Calculated properties

* W2Si (space group No. 70), (012)-oriented surface: r2SCAN+rVV10 surface energy 3.14 J/m2
* Y2Se (space group No. 63), (130)-oriented surface: r2SCAN surface energy 0.79 J/m2
* CuRh5 (space group No. 123): vdW-DF-cx formation energy 0.04 eV/atom
* β-GeS2 (space group P21/c): a photodiode's simulation (drift-diffusion, with HSE06's gap and AMSET on r2SCAN's bands) photodiode bandwidth 3.44 GHz, bandwidth-efficiency product 3.44 GHz, saturation current density 217.6 A/cm², quantum efficiency at 213 nm 100 %
* In5La3O12 (space group No. 230): r2SCANh calculated least direct gap 3.56 eV, calculated band gap with spin-orbit coupling 3.55 eV, density 6.62 g/cm³, energy above competing phases 47 meV/atom
* Hf4C3N (space group No. 166): phonons alone in r2SCAN, at 300 K mean free path of electrons at 300 K in r2SCAN 16.0 nm
* CoSn2 (space group I4/mcm): r2SCAN+rVV10 formation energy 0.06 eV/atom
* CoHf2 (space group No. 140), (100)-oriented surface: r2SCAN work function 3.81 eV